Within rev-vdW-DF2, the band of the O-H stretch of hydrogen-bonded OH bonded to two Hf (the higher in wavenumber of 2 such; one mode per cell) at the reacting site after the step O-H* + MoO2Cl2 → O-MoO2Cl* + HCl on OH-terminated amorphous HfO2 (6.7 OH nm⁻²) (1.2 nm² cell) (remark: one small patch, and a learned potential made the glass; the product may have lower forms) is found to have an average bond length for the stretching mode of 0.985 Å.
Zr on the Al site adjacent to Ti on the Al site in AlN (charge +1, spin 1/2, about Cs symmetry, nucleus: Al with 4 N at 1.87 to 1.90 Å, 3.16 Å from the atom with the most spin, mean of 2 alike) was studied in HSE06 (remark: the isotropic part lacks core polarization), where its isotropic ²⁷Al HFCC equals 9.66 MHz and its b(²⁷Al) = (A∥ − A_iso)/2 equals 0.87 MHz.
Within r2SCAN+rVV10, the band of the Si-O stretch of OH bonded to Hf and Si (one mode per cell) at the reacting site before the step O-H* + (O)2HfCl2* → (O)3HfCl* + HCl (earlier: HfCl4 binds at O-H and loses Cl as HCl, then the grafted group loses Cl as HCl to another O-H) on OH-terminated amorphous SiO2 (4.1 OH nm⁻²) (1.5 nm² cell) (remark: one small patch, and a learned potential made the glass) is found to have an average bond length for the stretching mode of 1.682 Å and a bond-parallel Cartesian force constant k∥ between the two bonded atoms of 17.6 eV/Å².
Within CCSD(T)//ωB97X-D3(BJ), the gas-phase ion-pair formation e⁻ + Se(NEt2)(OH) → Se(OH)⁻ + NEt2⁺ (rearranged) + e⁻ (remark: not checked against measurements) is found to have a thermochemical onset at 0 K of 5.65 eV.
gaseous Ga(NH2)(NHtBu)2 (name: amidobis(tert-butylamido)gallium) was studied in PBE0-D3(BJ)//ωB97X-D3(BJ) (remark: not checked against measurements; the ion is at best metastable), where its adiabatic electron affinity EA_ad equals -0.05 eV and its E(neutral) − E(anion) at the anion's equilibrium geometry equals 1.03 eV.
the gas-phase dissociative electron attachment e⁻ + Co(CO)(NO)(NCMe) → Co(CO)(NCMe)⁻ (rearranged) + NO (NCMe: acetonitrile) was studied in PBE0-D3(BJ)//ωB97X-D3(BJ) (remark: not checked against measurements; a ground state's spin is unsure), where its thermochemical onset at 0 K equals 1.05 eV.
Within r2SCAN+rVV10, a surface Ge atom (bonded to O and 2 Ge, and to F of the adsorbate; 1.5 Å below the adsorbate-free surface's top heavy atom) beside reacted F2 (split into 2 × F (on Ge)) on (2×1)-reconstructed Ge(100) surface with one Ge–OH and one Ge–H per dimer, all Ge–OH on the same side of the row (coverage 0.78 per nm²) (remark: other products may be lower) is found to have a bond length d(Ge-O) of 1.81 Å, a shortest Ge–Ge bond length of 2.44 Å, a longest Ge–Ge bond of 2.46 Å and a Ge–F bond length to the adsorbate of 1.75 Å.
Nb on the Mg site in MgO (charge +2, spin 1/2, about D4h symmetry, nucleus: Mg with 6 O at 2.05 to 2.15 Å, 3.04 Å from the atom with the most spin, mean of 4 alike) was studied in PBEsol on HSE06 geometries (remark: the isotropic part lacks core polarization), where its isotropic HFCC of magnesium-25 equals -1.73 MHz and its b(²⁵Mg) = (A∥ − a)/2 equals -0.17 MHz.
An O atom (bonded to 2 In, 1 Ga and 1 Zn; 3.52 Å from the defect) at an O vacancy holding two H (charge 0; as two H on metals; the missing O was bonded to 1 In and 2 Ga; nearest metals Ga at 1.8 Å, In at 2.2 Å, Ga at 2.4 Å, Ga at 3.4 Å and Ga at 3.8 Å) in amorphous In-Ga-Zn oxide (In:Ga:Zn = 2:3:1) was studied in LAK on r2SCAN geometries (remark: such values missed their lab check; a learned potential made the glass), where its C_Q(¹⁷O) equals -2.35 MHz.
Within r2SCAN + one-dimensional multiphonon theory with HSE06 coupling, a C interstitial defect adjacent to a substitutional Ge atom in Si (net spin 1 μB at charge +1 and 0 μB at charge 0) (remark: from an extrapolated curve; other routes probably dominate; such values missed their lab check badly, and real capture can be far faster) is found to have a hole-capture cross section of the 0 charge state at 300 K, direct multiphonon process of 7.3e-15 cm².
the first transition state in the aqueous oxidation of the Si-Ge bond of Si(OH)3-Ge(GeH3)3 (a cluster model of SiGe) by peracetic acid (3 further explicit waters, etchant at 1 mol/L, multistep oxidation; at this point: Si-O forms and H transfer) was studied in ωB97M-V/SMD//B3LYP-D4, where its WBI of the Si–Ge bond to the leaving group equals 0.82, its IAO atomic charge at the Si centre equals 1.58 e, its net atomic charge of the leaving Ge from IAO population analysis equals -0.24 e and its Si-O WBO (bond being formed) equals 0.30.
Within RPBE ΔSCF on r2SCAN+rVV10 geometries, a surface Co atom (bonded to 9 Co, and to C of the adsorbate; 0.1 Å above the adsorbate-free surface's top heavy atom; one of 3 alike) beside reacted ZnMe2 (split into CH3Zn (on Co) and CH3 (on Co)) on bare Co(0001) slab (coverage 1.19 per nm²) (remark: its lab check passed, but had no case like this; its calibration, in a metal, may not carry over; other products may be lower; about the mean of a spin-split line) is found to have a Co 2p3/2 BE (vs. EF, one-point calibration to experiment) of 778.17 eV.
Sb-site-doped GaSb (F-43m) with 2.7×10²⁰ Si atoms per cm³ (1.56% of that sublattice) (periodic array of neutral dopants, at the undoped r2SCAN+rVV10 lattice, no spin-orbit coupling) was studied in TASK on r2SCAN geometries (remark: not checked against measurements), where its conduction band energy at the L point with respect to the CBM in the pristine host equals 0.217 eV, its change in L-valley energy upon doping, measured from the conduction band edge equals -0.005 eV, its energy separation of the Δ valley at 0.81 ΓX from the conduction band edge in the undoped material equals 0.670 eV and its doping-induced change in the Δ-valley energy (k = 0.81 ΓX) relative to the conduction band edge equals -0.006 eV.
Within LAK on r2SCAN geometries, a Zn atom (bonded to 4 O; to 5 O without the defect; 2.40 Å from the defect) at an O vacancy (charge +2; the missing O was bonded to 1 In and 3 Zn; nearest metals Zn at 1.9 Å, Zn at 2.4 Å, Zn at 2.4 Å, In at 2.6 Å and Zn at 3.1 Å) in amorphous In-Ga-Zn oxide (In:Ga:Zn = 2:1:2) (remark: such values missed their lab check; a learned potential made the glass) is found to have a ⁶⁷Zn NMR quadrupolar coupling parameter C_Q of -18.8 MHz.
a single In atom adsorbed on clean TiC(100) was studied in r2SCAN+rVV10, where its nearest-neighbour distance to C at the preferred adsorption site equals 2.33 Å, its height h at the preferred adsorption site, above the top atom of the clean surface equals 2.42 Å, its atoms-in-molecules (AIM) charge at the lowest-energy site equals 0.45 e and its absolute value of the Hirshfeld-projected spin moment on the adatom, most stable site equals 0.00 Bohr magnetons.
Within RPBE, diffusion of As along the Σ11 (113)[1-10] symmetric tilt GB in fcc Rh (remark: the same calculation in r2SCAN missed its lab check) is found to have an Em of the substitutional As–Rh vacancy pair along [1-10] of 1.14 eV, an Em of the substitutional As–Rh vacancy pair along [33-2] of 1.44 eV, a migration activation energy Em of interstitial(cy) As parallel to [1-10] of 1.87 eV and a migration activation energy Em of interstitial(cy) As parallel to [33-2] of 1.94 eV.
A Zn atom (bonded to 4 O; 3.73 Å from the defect) at interstitial H (charge -1; as H on metal; nearest metals Zn at 1.6 Å, Zn at 1.8 Å, Zn at 2.2 Å, Zn at 3.3 Å and Zn at 3.3 Å) in amorphous In-Zn mixed oxide with a molar In-to-Zn ratio of 1:5 was studied in r2SCAN (remark: not checked against measurements; a learned potential made the glass; usually not the lowest form at this charge; includes a lasting rearrangement of the glass; without the cell's charged background, about 0.2 eV higher per unit of positive charge; with the core hole its sign may differ), where its initial-state contribution to the Zn 1s binding energy shift from the average over Zn atoms in the defect-free film equals 0.56 eV and its change in the atom's initial-state Zn 1s binding energy on introducing the defect equals 0.05 eV.
Within HISS, a V_O–H pair near the monoclinic HfO2(001)/amorphous SiO2 heterointerface (2.5 Å into the monoclinic HfO2 from interface 1) (remark: one site in one model; the passivant doesn't stay bonded at the defect; its depth differs with its charge; not checked against measurements) is found to have a passivation reaction energy (negative if exothermic) exchanging atoms with H2 molecules (Fermi level at mid-gap of monoclinic HfO2) of -0.54 eV.
NH3-promoted Si–N hydrolysis of the silicon nitride model cluster Si(NH2)F2-NHSiH3 in water (3 further explicit waters, etchant at 1 mol/L, an alternative to the lowest path found, associative path) was studied in LC-ωPBE-D3(BJ)/SMD//B3LYP-D4 (remark: this method missed its lab check; ωB97M-V's Si-N barriers are far below those from measured etch rates), where its maximum Gibbs energy rise from the reactants or any minimum to a later transition state at 25 °C equals 45.6 kJ/mol.
Within DD-r2SCAN, an O interstitial adjacent to Nb on the Zr site in m-O2Zr (in its lowest form at each charge) (remark: the supercell may bias an open shell's anisotropy; not checked against measurements) is found to have a lowest principal elastic dipole moment at charge -2 and EF = Ev (positive sign: defect expands the lattice) of -3.4 eV, a middle of the three eigenvalues of the elastic dipole P, charge state q = -2, Fermi level pinned at the VBM, P > 0 for expansion of -0.4 eV and a highest elastic dipole principal value for the defect with charge -2, Fermi level at the top of the valence band (expansion positive) of 6.9 eV.
Within LAK on r2SCAN geometries, an O atom (bonded to 2 In and 1 Ga; 2.93 Å from the defect) at an O vacancy holding one H (charge +1; as H on metal; the missing O was bonded to 1 In and 2 Ga; nearest metals Ga at 1.8 Å, Ga at 2.0 Å, In at 2.6 Å, In at 3.3 Å and In at 3.3 Å) in amorphous In-Ga mixed oxide with a molar In-to-Ga ratio of 2:1 (remark: such values missed their lab check; a learned potential made the glass) is found to have a C_Q(¹⁷O) of 5.68 MHz.
Within r2SCAN, nitrogen on the oxygen site near the interface of a-HfO2 on a-InGa3Zn2O8 (1.9 Å into the amorphous HfO2 from interface 1, at a site bonded to 3 Hf + 1 Zn) (remark: one site in one model; a metastable level in HSE06; the same calculation in HSE06 missed its lab check) is found to have a 0/-1 CTL referenced to the VBM of amorphous InGa3Zn2O8 of 1.35 eV.
Within PBEsol ΔSCF on HSE06 geometries, a C atom (bonded to 1 H at 1.09 Å and 3 Si at 1.85 to 1.88 Å; bonded to the added H; 2.2 Å into the 4H-SiC from the interface) at a Si vacancy with added 2 H (charge -1; spin moment 1 μB; 2.1 Å into the 4H-SiC from the interface) in a stack of heterostructure of SiO2 on 4H-SiC with (11-20) substrate orientation (remark: atoms' shifts narrowly missed their lab check; one small model of the interface; the mean of any spin-split line) is found to have a C 1s BE shift (reference: mean peak position inside defect-free 4H-SiC) of -0.52 eV.
The reaction Al(C2H5)2* + F* + C2H6(g) → Al(C2H5)3* + HF(g) at a top Al atom (originally bonded to 6 F) on α-AlF3(01-12) at the hexacoordinated surface site (1.92 nm² cell) was studied in HSE06-D3(BJ)//r2SCAN+rVV10 (remark: not checked against measurements; a state may be metastable), where its reaction energy ΔE for taking up the ligand equals 3.09 eV.